When a Li-for-Al substitution (Li_Al) in cubic aluminium arsenide is calculated with DFT-HSE06, the distance from the Li atom to its nearest neighbour, As (charge 0) is 2.44 Å and the displacement of the Li atom from the lattice site (charge 0) is 0.09 Å.